At the DFT-r2SCAN level, KO5PaTi (C2/c) shows a field gradient Vzz (K) of 2.83 ×10²¹ V/m², a field gradient's asymmetry (K) of 0.67, a quadrupole coupling size (K) of 4.13 MHz, a highest NQR line (K) of 2.21 MHz, a field gradient Vzz (Pa) of 21.3 ×10²¹ V/m² and a field gradient's asymmetry (Pa) of 0.63.